Au grown pseudomorphically on Rh(100) was studied in r2SCAN+rVV10, where its biaxial misfit strain relative to the film's own fcc (100) plane (tensile positive) equals -7.6 %.

A Cl atom (bonded to Si; one of 3 alike) of intact adsorbed Si2Cl6 on Ru(0001), with a quarter layer of O in hcp hollows (2×2) (coverage 0.99 per nm²) was studied in RPBE ΔSCF on r2SCAN+rVV10 geometries (remark: not checked against measurements; at best metastable, as a reacted form is lower), where its Cl 2p3/2 core-electron binding energy shift (ΔCEBE) relative to Cl bound to Si in an isolated Si$_{2}$Cl$_{6}$ molecule once the adsorbate-free substrate's work function is added equals -2.17 eV.

An aluminum monovacancy in α-alumina (R$\bar{3}$c) (charge -1, spin 1, about C1 symmetry, nucleus: O with 3 Al at 1.87 to 1.94 Å, with the most spin, mean of 2 alike) was studied in PBEsol on HSE06 geometries, where its a$_{iso}$(¹⁷O) equals -14.0 MHz, its ¹⁷O axial hyperfine parameter b with A∥ = a + 2b equals -44.2 MHz, its nuclear quadrupole coupling constant of ¹⁷O equals -8.34 MHz and its Voronoi spin population of the atom equals 0.574 electrons.

one excess K atom in hydrogenated a-Si with 10% H (charge +1, mean over cells) was studied in DFT (r2SCAN) (remark: a learned potential made the glass; charge or spin leaves the guest in some cells; a saddle is unconfirmed), where its saddle-point net spin moment for migration equals 0 Bohr magnetons, its distance between K and the closest neighboring atom in the activated state of migration equals 2.42 angstrom and its elastic strain energy of the glass network at the migration transition state equals 2.32 eV.